iron titanium oxide (Fe4Ti2O9) (#9) by r2SCAN+U → electron density-of-states effective mass 12 m_e, Nc at 300 K 1.1e+21 cm^-3, energy distance to the next-lowest conduction band with the same spin orientation 0.04 eV, density-of-states mass md* for holes 25 m_e, valence-band effective DOS at 300 K 3.2e+21 cm^-3, energy separation to the next valence band of the same spin 0.05 eV
beta-copper(II) diphosphate (#12) by DFT (r2SCAN) → electron density-of-states effective mass 13 m_e, Nc at 300 K 1.1e+21 cm^-3, energy distance to the next-lowest conduction band with the same spin orientation 0.00 eV, effective mass of holes 6.5 m_e, density-of-states mass md* for holes 11 m_e, valence-band effective DOS at 300 K 9.2e+20 cm^-3